V₂S₅ [Fdd2] was studied in time-dependent r²SCAN, where its main EELS peak energy (TDDFT) equals 19.7 eV.